Crystal & Symmetry & Case & Functional & Computed energy band gap [eV] \\
\hline
SrSnS$_3$ & Amm2, no. 38 & at 1.5 GPa & PBE & 0.00 \\